[rev-vdW-DF2//r2SCAN+rVV10] initially unpassivated copper (110) surface with oxygen adsorbed to an areal density of 22.3 atoms/nm², 0.72 nm² surface cell (remark: a rebuilt layer, which a real surface needn't reach; r2SCAN+rVV10 missed its lab check on level shifts; r2SCAN+rVV10's magnetism here may be an artefact): WF = 5.56 eV, ΔΦ relative to the unmodified surface = 0.83 eV
[r2SCAN+rVV10] pseudomorphic Mo on bare θ-TaN(0001), ending in Ta, 2 monolayers (remark: the slab's magnetism may be an artefact): WF = 4.40 eV, shortest bond from the contact layer to a substrate Ta atom = 2.76 Å, net Bader charge per atom of the first layer = -0.08 e, surface-layer spin moment per atom, magnitude, from Hirshfeld analysis = 0.00 μB, surface d-band center vs. E_F, top layer = -0.19 eV
[rev-vdW-DF2] adlayer of Me-amd on Si-terminated NiSi2(111), 1.54 nm² cell, Me-amd: N,N'-dimethylacetamidinate: eΦ at an adsorbate coverage of 0.7 per nm² = 3.62 eV, Bader net charge per adsorbed species (mean) at 0.7/nm² = -0.83 e, eΦ at an adsorbate coverage of 1.3 per nm² = 2.85 eV, Bader net charge per adsorbed species (mean) at 1.3/nm² = -0.87 e, eΦ at an adsorbate coverage of 2.0 per nm² = 2.40 eV, Bader net charge per adsorbed species (mean) at 2.0/nm² = -0.90 e
[rev-vdW-DF2] I adlayer on the mixed Hf/N-terminated HfN(100) surface, surface cell area 1.03 nm² (remark: lies above a mixture of thinner and denser layers in rev-vdW-DF2; the program warned about an electronic state): eΦ at an adsorbate coverage of 6.8 per nm² = 5.00 eV, Bader net charge per adsorbed species (mean) at 6.8/nm² = -0.48 e
[r2SCAN+rVV10] pseudomorphic copper on platinum (100), 2-monolayer film (remark: the program warned about an electronic state): WF = 4.58 eV, shortest bond from the contact layer to a substrate Pt atom = 2.63 Å, net Bader charge per atom of the first layer = 0.20 e, surface-layer spin moment per atom, magnitude, from Hirshfeld analysis = 0.00 μB, surface d-band center vs. E_F, top layer = -2.13 eV
[PBEsol on rescaled r2SCAN geometries] NiSi (nickel monosilicide) (#62), free-standing (010) nanofilm (thickness 0.67 nm), thickness of 4 atomic planes (remark: this method missed its lab check on elements' work functions): work function Φ = 4.84 eV
[rev-vdW-DF2] F adlayer on the mixed Co/Si-terminated CoSi2(110) surface, surface cell area 1.21 nm² (remark: the surface itself rearranges; may be far too high, as forms that rebuild the surface were set aside): eΦ at an adsorbate coverage of 14.8 per nm² = 6.56 eV, Bader net charge per adsorbed species (mean) at 14.8/nm² = -0.81 e, eΦ at an adsorbate coverage of 16.5 per nm² = 6.66 eV, Bader net charge per adsorbed species (mean) at 16.5/nm² = -0.83 e, eΦ at an adsorbate coverage of 17.3 per nm² = 7.21 eV, Bader net charge per adsorbed species (mean) at 17.3/nm² = -0.80 e
[r2SCAN+rVV10] pseudomorphic Zr on bare MgO(100), 1 monolayer: WF = 4.09 eV, shortest bond from the contact layer to a substrate O atom = 2.33 Å, surface-layer spin moment per atom, magnitude, from Hirshfeld analysis = 0.73 μB, surface d-band center vs. E_F, top layer = 1.26 eV
[rev-vdW-DF2] adlayer of Cp on Si-terminated hexagonal MoSi2(10-11), surface cell area 1.07 nm² (remark: the surface itself rearranges): eΦ at an adsorbate coverage of 4.7 per nm² = 3.80 eV, Bader net charge per adsorbed species (mean) at 4.7/nm² = -1.25 e
[r2SCAN on rescaled PBEsol geometries] CoAl (cobalt aluminide) (#221), free-standing (111) nanofilm (thickness 1.87 nm), 23-layer slab, Al-terminated on both sides (remark: this method missed its lab check on elements' work functions): work function Φ = 4.72 eV
[r²SCAN] CoSi (cobalt monosilicide) (#198), freestanding 0.75-nm-diameter nanowire oriented along the [111] direction, modeled as a periodic Co16Si16 cell of 32 atoms (remark: this method missed its lab check on elements' work functions; partly reconstructed from the ideal cut; magnetic here, unlike the bulk, perhaps spuriously; counted from a Fermi level inside its gap): work function Φ = 4.50 eV
[r2SCAN+rVV10] pseudomorphic vanadium on cobalt (0001), 2-monolayer film: WF = 5.64 eV, shortest bond from the contact layer to a substrate Co atom = 2.59 Å, net Bader charge per atom of the first layer = 0.26 e, surface-layer spin moment per atom, magnitude, from Hirshfeld analysis = 0.16 μB, surface d-band center vs. E_F, top layer = 0.72 eV
[r2SCAN+rVV10] pseudomorphic molybdenum on iridium (110), 3-monolayer film: WF = 4.13 eV, shortest bond from the contact layer to a substrate Ir atom = 2.66 Å, net Bader charge per atom of the first layer = 0.66 e, surface-layer spin moment per atom, magnitude, from Hirshfeld analysis = 0.00 μB, surface d-band center vs. E_F, top layer = -0.09 eV
[r2SCAN+rVV10] pseudomorphic tantalum on molybdenum (110), coverage of 1 monolayer: WF = 4.98 eV, shortest bond from the contact layer to a substrate Mo atom = 2.75 Å, net Bader charge per atom of the first layer = 0.08 e, surface-layer spin moment per atom, magnitude, from Hirshfeld analysis = 0.00 μB, surface d-band center vs. E_F, top layer = 1.09 eV
[rev-vdW-DF2] F* adlayer on Si-terminated ZrSi2(021) (cell axes c < a < b), surface cell area 0.92 nm² (remark: the surface itself rearranges): eΦ at an adsorbate coverage of 6.6 per nm² = 5.18 eV, Bader net charge per adsorbed species (mean) at 6.6/nm² = -0.86 e, eΦ at an adsorbate coverage of 10.9 per nm² = 5.61 eV, Bader net charge per adsorbed species (mean) at 10.9/nm² = -0.86 e, eΦ at an adsorbate coverage of 13.1 per nm² = 5.72 eV, Bader net charge per adsorbed species (mean) at 13.1/nm² = -0.85 e
[r²SCAN] RuAl (Pm-3m), free-standing 1.9 nm thick (110) film, 9 atomic layers, with 7.9 N atoms/nm² adsorbed in an ordered layer on the top face (remark: this method missed its lab check on elements' work functions): WF (avg. of top and bottom faces) = 5.26 eV